Calculated properties

Calculations on NbV3Ni4 in I4mm with r2SCAN yield an enthalpy of formation of -0.13 eV/atom.

Calculations on monoclinic GeS2Se2Sn in Pm with BEEF-vdW yield an average volume per atom of 25.7 Å³/atom.

With r2SCAN, we obtain for rhombohedral Cl6NiPd in R-3 (remark: not the ground state) a calculated density of 3.819 g/cm^3, an average distance from each atom to its closest neighbor of 2.360 angstrom, a unit-cell edge length a of 5.938 angstrom, a cell parameter along the c axis of 16.14 angstrom and a mean Cl-site bond distance (CN = 2) of 2.369 angstrom.

With optB88-vdW, we obtain for V4InGa in C2/m an enthalpy of formation of -0.02 eV/atom.